Calculated properties

crystal & space group & case & theory & remark & result \\
\hline
HfO2 & Pca21 & complex of substitutional Al on the Hf site and a H interstitial, charge +1, spin 1/2, about C1 symmetry, nucleus: O with 1 H at 0.98 Å, 1 Al at 1.94 Å and 2 Hf at 2.37 to 2.57 Å, 2.73 Å from the atom with the most spin & DD-PBE0 on HSE06 geometries & a lower, rearranged state exists; the electron may be partly the host's own & isotropic ¹⁷O hyperfine coupling a -6.54 MHz; axial ¹⁷O hyperfine coupling b (A∥ = a + 2b) -4.05 MHz; quadrupole coupling eQVzz/h of ¹⁷O -4.82 MHz; net spin on the atom (in its Voronoi cell) 0.020 electrons \\
V2N & P-31m & Os dissolved, chemical potentials bounded by the elemental phases or spontaneous vacancy formation, competing compounds not considered & optB86b-vdW on r²SCAN geometries & the same calculation in r2SCAN missed its lab check & equilibrium activation energy of diffusion by V vacancies, from its most stable site (V-rich) 5.28 eV; equilibrium activation energy of diffusion by V vacancies, from its most stable site (N-rich) 3.64 eV \\
aqueous cleavage of the Sn-O bond of Sn(OH)3-OZn(OH)(H2O)2 (a cluster model of an oxide of In, Ga, Zn or Sn, such as IGZO or ITO) by oxalic acid & - & with 3 extra explicit water molecules and 1 M etchant, route where the new group first attaches to the metal & PBE0-D3(BJ)/SMD//B3LYP-D4 & this method missed its lab check; includes the metal's uptake of water; the metal may hold too few waters; forms with a further bridge, which can be much lower, were left out & Gibbs energy of the reactant complex relative to the separated reactants (25 °C) -121.1 kJ/mol; Gibbs energy of the first transition state relative to the separated reactants (Sn-O forms, 25 °C) -110.7 kJ/mol; Gibbs energy of the first intermediate relative to the separated reactants (with the bond whole and a new group other than water on the metal, 25 °C) -134.4 kJ/mol; Gibbs energy of the second transition state relative to the separated reactants (Sn-O forms, 25 °C) -116.7 kJ/mol; Gibbs energy of the second intermediate relative to the separated reactants (with the bond whole and a new group other than water on the metal, 25 °C) -176.7 kJ/mol; Gibbs energy of the third transition state relative to the separated reactants (Sn-O forms, Sn-O breaks and H transfer, 25 °C) -92.0 kJ/mol \\
dissociation of adsorbed CH3OH to adsorbed CH3O and H on Ru(10-15) with 1.8 preadsorbed acetylacetonate ligands per nm² & - & 1.69 nm² cell, acac: acetylacetonate & RPBE//rev-vdW-DF2 & the barrier may be too high, as the path starts above the reactants' lowest state; any barrier to entering the layer is left out & energy of the transition state relative to the gas-phase reactant 0.39 eV \\
Si–Ge bond cleavage in SiF3-Ge(SiH3)3 (a cluster model of SiGe) by F⁻ in aqueous solution & - & microsolvated by 3 extra waters, 1 mol/L etchant, associative route & PBE0-D3(BJ)/SMD//B3LYP-D4 & this method missed its lab check; the change with temperature is unreliable; rough, as its top isn't a saddle; ωB97M-V's barriers for Ge and SiGe are far above those from measured etch rates & log10 of the Eyring rate per bond in s⁻¹ (80 °C, 1 mol/L of etchant) 6.3 \\
NbSi2 & P6222 & Li migration by the interstitial mechanism & DFT-r2SCAN & - & magnetic moment of Li (at the transition state) 0 μB; relaxation volume (at the transition state) 13.6 Å³; shortest Li-Si distance (at the transition state) 2.08 Å; shortest Li-Nb distance (at the transition state) 2.42 Å \\
α-quartz SiO2(0001), bare and closed by Si–O–Si bridges & - & one impact of a neutral 50 eV Ar atom, incident along the normal, aimed at a point 0.1 Å from the highest Si atom, on a line that passes 1.57 Å from O at the top and 1.51 Å from O 0.1 Å below the top, slab at 0 K, depths below the host's highest atom, negative above it & r²SCAN molecular dynamics & one trajectory, not a mean & gain in potential energy (at 44.2 fs) 26.63 eV; gain in potential energy (at 63.8 fs) 28.23 eV; gain in potential energy (at 81.6 fs) 25.82 eV; gain in potential energy (at 123.7 fs) 21.52 eV; gain in potential energy (at 373.7 fs) 12.48 eV \\
bare rutile SnO2(110) & - & etch step *SnF + HF(g) → *SnF-F + H (on 1 O) (HF splitting its H-F bond; once the site has reacted with 1 HF), 1.29 nm² cell & r²SCAN+rVV10 & sensitive to the slab's thickness & length of the new Sn-F bond in the product 2.03 Å \\
amorphous InGaZnO_x (In/Ga/Zn molar ratio 1/1/4) & - & Zn atom (bonded to 4 O at 1.92 to 2.17 Å), non-defective cell, melt-quench realization 5 & DFT-r2SCAN & such values missed their lab check; a learned potential made the glass & quadrupole coupling C_Q of ⁶⁷Zn 32.1 MHz; field-gradient asymmetry η 0.72 \\
an O vacancy with added 2 H near the interface of amorphous Hf0.5Zr0.5O2 on amorphous SiO2 & - & 1.2 Å into the amorphous Hf0.5Zr0.5O2 from interface 1 & DFT-r2SCAN & one site in one model; shallow levels aren't counted; the passivant doesn't stay bonded at the defect; a nearby site is lower; a lower state of another sort isn't counted; its depth differs with its charge & stable charge with the Fermi level at the VBM of amorphous Hf0.5Zr0.5O2 4 e; stable charge with the Fermi level at the CBM of amorphous Hf0.5Zr0.5O2 2 e \\
bare 4H-SiC(11-20) & - & O atom (in C2H3O2; bonded to C, and to Si of the surface; one of 2 alike) of reacted acetic acid (split into C2H3O2 (on C and Si) and H (on C)), coverage 0.93 per nm² & HSE06 ΔSCF on r²SCAN+rVV10 geometries & other products may be lower & core-level O 1s binding energy (from the vacuum level of the adsorbate-free surface, calibrated to one measured line) 536.54 eV \\
hydrogenated amorphous silicon carbide (SiC:H) with 42% H (modelled as Si40C44H60) & - & reaction Si-CH3 + HBr → Si-Br + CH4 of one molecule with one Si-CH3 bond, at one 1.87 Å bond picked for a low transition state, with the attacked Si bonded to 1 H and 3 C, and the leaving C to 3 H and 1 Si at angles of 107°, 112° and 114° to the bond & rev-vdW-DF2 on r²SCAN+rVV10 geometries & the same calculation in r2SCAN+rVV10 missed its lab check on reaction energies; the glass is a bond-switching model & reaction energy (from the free gas and the empty glass, with the by-product removed to the gas, negative if favourable) -1.19 eV \\
monoclinic (P21/c) ZrO2 with Sr on 6.25% of the cation sites and Ta on 12.5% of the cation sites & - & stress-free, one quasi-random Zr26Ta4Sr2O64 cell & DFT-r2SCAN & - & mean static permittivity (at fixed strain) 21.6; lowest principal static permittivity (at fixed strain) 17.2; middle principal static permittivity (at fixed strain) 23.0; highest principal static permittivity (at fixed strain) 24.7 \\
alpha-Al2O3 & R-3c & complex of substitutional N on the O site and substitutional Si on the Al site, charge -2, atom: N with 1 Si at 1.69 Å and 3 Al at 1.88 to 1.96 Å, part of the defect & PBEsol ΔSCF on r²SCAN geometries & such values missed their lab check & core-level N 1s binding-energy shift (relative to N on O's site at charge -1) 0.58 eV \\
antipolar orthorhombic (Pbca) ZrO2 with N on 1.56% of the anion sites and H on 1.56% of the anion sites & - & stress-free, Zr32O62NH cell & DFT-r2SCAN & not checked against measurements & shortest edge of the pseudocubic cell 5.046 Å; middle edge of the pseudocubic cell 5.106 Å; longest edge of the pseudocubic cell 5.267 Å \\
wurtzite GaN & - & N-on-Ga antisite, charge -2, spin 1, about C1 symmetry, nucleus: Ga with 4 N at 1.93 to 1.96 Å, 5.55 Å from the atom with the most spin & r²SCAN on HSE06 geometries & the state is in doubt; the ground state is unsure; the isotropic part lacks core polarization; in a test radical the isotropic part was over 25% off the all-electron value & isotropic ⁶⁹Ga hyperfine coupling a 10.7 MHz; axial ⁶⁹Ga hyperfine coupling b (A∥ = a + 2b) 0.64 MHz \\
amorphous In-Ga-Zn oxide (In:Ga:Zn = 1:2:1) & - & O atom (of a hydroxyl; neighbours Ga at 1.89 Å (which has 4 O), In at 2.23 Å (6 O); H at 0.975 Å; 0.98 Å from the defect) at interstitial H (charge +1; as a hydroxyl; nearest metals Ga at 2.5 Å, In at 2.7 Å, In at 3.0 Å, Zn at 3.0 Å and Ga at 3.1 Å) & DFT-r2SCAN & such values missed their lab check; a learned potential made the glass; the sign means little, as η is near 1 & quadrupole coupling C_Q of ¹⁷O -5.91 MHz; field-gradient asymmetry η 0.98 \\
CH2OH_ads → CHOH_ads + H_ads on aluminum-terminated Ni2Al3(10-11) & - & - & optB88-vdW//rev-vdW-DF2 & the same calculation in rev-vdW-DF2 missed its lab check & activation barrier from the adsorbed reactant 1.63 eV \\
second transition state in the aqueous cleavage of the Si-O bond of Si(NH2)(OH)2-OSiH3 (a cluster model of silicon oxynitride) by two HF & - & 3 further explicit waters, etchant at 1 mol/L, its parts already together, associative path; at this point: Si-F forms and 3 H transfers & B3LYP-D4/C-PCM & - & Si-O distance (bond to the leaving group) 1.695 Å; magnitude of the imaginary frequency 218 cm-1; Si-F distance (forming bond) 2.191 Å; angle between the forming bond and the bond to the leaving group 170 degrees \\
ordered Hf0.5Zr0.5O2 & Pc & complex of substitutional Y on the Hf site and a H interstitial, polar orthorhombic phase, Hf and Zr in alternate (001) planes, charge +1, spin 1/2, about C1 symmetry, nucleus: H with 1 O at 0.97 Å, 1 Hf at 2.42 Å, 1 Zr at 2.42 Å and 1 Y at 2.74 Å, part of the defect, 2.97 Å from the atom with the most spin & DFT-HSE06 & - & principal ¹H hyperfine value (smallest in size) -1.40 MHz; principal ¹H hyperfine value (middle in size) -3.53 MHz; principal ¹H hyperfine value (largest in size) 4.85 MHz \\
gas-phase reaction Zn(C2H5)2 → Zn(C2H5) + C2H5 & - & - & r²SCAN+rVV10//PBE0-D3(BJ) & not checked against measurements & reaction enthalpy at 298 K 252.2 kJ/mol \\
Mn diffusion along the coincidence interface of Cu(111) with two sheets of graphene & - & graphene strained by -1.5% and -1.5% to fit a 12:13 surface-cell match at 16.1° rotation & RPBE+D4 & the same calculation in r2SCAN missed its lab check; an idealized interface; its electronic state is unsure; its dispersion energy is unsure & energy of the Mn interstitial or interstitialcy above the most stable state of Mn there 1.45 eV \\
CuAu-I ordered In0.5Ga0.5As & - & substitutional Cr on the Ga site, ordered phase of the alloy, minimum-energy defect configuration at each q & DFT-r2SCAN & not checked against measurements & relaxation volume (charge 0) -0.4 Å³; slope of the formation energy with tensile biaxial strain in the (001) plane (charge 0) -43 meV/%; slope of the formation energy with tensile strain under uniaxial stress along [100] of the tetragonal cell (charge 0, minimum over orientations) -52 meV/%; slope of the formation energy with tensile strain under uniaxial stress along [100] of the tetragonal cell (charge 0, maximum over orientations) 10 meV/% \\
CH3CCC* → CH2CCC* + H* on Co/Si-terminated CoSi2(110) & - & - & r²SCAN+rVV10//rev-vdW-DF2 & not checked against measurements & reaction energy (each species adsorbed separately) 0.24 eV \\
amorphous Ta2O5 with one added Y atom & - & q = +3, mean over supercells & DFT-r2SCAN & not checked against measurements; a learned potential made the glass & barrier to migrate 10 Å from its lowest site 2.79 eV \\
Zn/Ta co-substituted rutile TiO2 (2 Zn and 4 Ta per 12 f.u., each replacing one Ti) & - & lowest arrangement found, stress-free, space group Cmmm, the ideal rutile cell's axes a ≤ b, single domain at 0 K and fixed strain & DFT-PBEsol & the same calculation in r2SCAN+rVV10 missed its lab check; undoped rutile TiO2 comes out much too soft & mean static permittivity 162; static permittivity along a 189; static permittivity along b 189; static permittivity along c 108 \\
one C atom on free-standing graphene with a divacancy whose 4 rim atoms are replaced by N and O in turn & - & where it lands & HSE06-D3(BJ) on r²SCAN+rVV10 geometries & - & net spin moment 2 μB \\
amorphous GeS2 & - & reaction S-S + CH3OH → S-OCH3 + H-S of one molecule with one S-S bond, at one 2.06 Å bond picked for a low transition state, with the attacked S bonded to 1 S and 1 Ge, and the leaving S to 1 S and 1 Ge at an angle of 93° to the bond & r²SCAN+rVV10 & a learned potential made the glass; other bonds change too; the highest of 2 saddles; a higher saddle may lie on the way & zero-point correction to the transition-state energy (relative to the free gas and the empty glass) -0.09 eV \\
N dopant at the O site of amorphous Ga-Zn-O with cation ratio Ga:Zn = 1:1 & - & on a host O site, original nearest neighbours Ga (1.85 Å), Ga (1.89 Å), Zn (2.12 Å) and Zn (2.25 Å) & DD-PBE0 & a learned potential made the glass; not checked against measurements, and a related check on crystals missed; one site in one model & transition level below conduction band (+1/-1) 2.13 eV; transition level above valence band (+1/-1) 1.97 eV \\
zinc blende GaSb & F-43m & complex of substitutional Si on the Sb site and a vacant Sb site, global-minimum configuration found for each charge state & DD-r²SCAN & not checked against measurements & relaxation volume (charge 0) -28.6 Å³; slope of the formation energy with tensile biaxial strain in the (001) plane (charge 0, minimum over orientations) 79 meV/%; slope of the formation energy with tensile biaxial strain in the (001) plane (charge 0, maximum over orientations) 175 meV/%; slope of the formation energy with tensile strain under uniaxial stress along [110] (charge 0, minimum over orientations) 24 meV/%; slope of the formation energy with tensile strain under uniaxial stress along [110] (charge 0, maximum over orientations) 147 meV/% \\
(O2)_i in amorphous In–Ga–Zn–O (In:Ga:Zn = 2:1:1) & - & averaged over sites bordering voids, Fermi level at the bottom of the conduction band, O2 gas as reference & DD-PBE0 & a learned potential made the glass; not checked against measurements, and a related check on crystals missed; without dispersion & formation energy (charge -1) 0.11 eV \\
Bi monomer on Mo(100) & - & - & DFT-PBEsol & the same calculation in r2SCAN+rVV10 missed its lab check on barriers & hopping diffusion barrier in the easiest direction 1.039 eV \\